DFT results

According to r²SCAN, Eu2IrGa3 in P6_3/mmc has a highest spin moment in any atom-centred sphere of 6.78 μ_B and an energy difference E_non-AM − E_AM between the most stable non-altermagnetic and altermagnetic orders of -1.9 meV per magnetic atom.
According to r2SCAN+U, Pu(HF2)F2 in Cmcm has a highest spin moment in any atom-centred sphere of 4.41 μ_B.
According to r2SCAN+U, Sr3Cr2O6 in I4/mmm has a highest spin moment in any atom-centred sphere of 2.30 μ_B.
At the r²SCAN level, Sr6PaO8 in Fm-3m shows a highest spin moment in any atom-centred sphere of 0.61 μ_B.
According to r²SCAN, La4FeSn in P-1 has a highest spin moment in any atom-centred sphere of 2.63 μ_B.
According to r²SCAN, Fe2Ge3 in Pcca has a highest spin moment in any atom-centred sphere of 1.82 μ_B and an energy difference E_non-AM − E_AM between the most stable non-altermagnetic and altermagnetic orders of -132 meV per magnetic atom.
According to r²SCAN, Cu3MnS4 in P-43m has a highest spin moment in any atom-centred sphere of 2.29 μ_B.
At the r²SCAN level, Sc6MnCu5 in Immm shows a highest spin moment in any atom-centred sphere of 3.99 μ_B.
According to r2SCAN+U, LuFe2O4 in C2/m has a highest spin moment in any atom-centred sphere of 3.63 μ_B.
At the r²SCAN level, β-pyrochlore RbOs2O6 shows a highest spin moment in any atom-centred sphere of 0.66 μ_B.
At the r²SCAN level, ZnRuTeO6 in P4_2nm shows a highest spin moment in any atom-centred sphere of 1.13 μ_B and an energy difference E_non-AM − E_AM between the most stable non-altermagnetic and altermagnetic orders of -7.5 meV per magnetic atom.
At the r2SCAN+U+rVV10 level, FeCr2O8(NO2) in C2/m shows a highest spin moment in any atom-centred sphere of 3.99 μ_B.
At the r²SCAN level, KSrZnF6 in Imma shows a highest spin moment in any atom-centred sphere of 0.28 μ_B, a mean spin splitting ⟨ΔE_s⟩ of the filled bands (topmost 1 eV) of 0.009 eV, a splitting between spin-up and spin-down bands averaged over the bottom 1 eV of empty states of 0.007 eV and an energy difference E_non-AM − E_AM between the most stable non-altermagnetic and altermagnetic orders of 0.7 meV per magnetic atom.
At the r²SCAN level, Nb2CoRh5 in Amm2 shows a highest spin moment in any atom-centred sphere of 1.75 μ_B.
According to r²SCAN, MnIr3Ga2 in Cmmm has a highest spin moment in any atom-centred sphere of 3.89 μ_B.
According to r2SCAN+U, AgCoRuF6 in P-31c has a highest spin moment in any atom-centred sphere of 2.65 μ_B.